First-principles data

Within r²SCAN, the (1 2 0) surface plane of Pt3Cu2Ga2 (#72) is found to have a work function of 4.81 eV.

The (3 1 0) surface plane of Rh3SbTe2 (#63) was studied in r²SCAN+rVV10, where its work function equals 4.76 eV.

Within GGA-PBEsol, the (1 1 0) surface plane of Zr4ON3 (#221) is found to have a work function of 2.71 eV.

Within r²SCAN, the (1 1 0) surface plane of NiGeAs (#31) (ISPIN = 1) is found to have a work function of 4.80 eV.

The (130) surface of Ta3Be2Si (Cmcm) was studied in r²SCAN, where its work function equals 4.62 eV.

Within r²SCAN, the (110) surface of Pd4Pt4Bi (I4/mmm) is found to have a work function of 4.51 eV.

The (0 0 1) surface plane of Na14Li (#87) was studied in r²SCAN, where its work function equals 2.66 eV.

The (11-20) surface plane of Mg2Cu3Ge (#194) was studied in r²SCAN, where its work function equals 4.23 eV.

Within GGA-PBEsol, the (0 0 1) surface plane of NaHf2Nb2Ge2O (#129) is found to have a work function of 1.73 eV.

The (110) surface of LiScPt2 (Fm-3m) was studied in r²SCAN, where its work function equals 4.12 eV.

The (0001) surface plane of MnCo3Al4 (#166) was studied in r²SCAN, where its work function equals 3.90 eV.

The (100) surface of AgZnTe2 (I-42d) was studied in r²SCAN, where its work function equals 5.13 eV.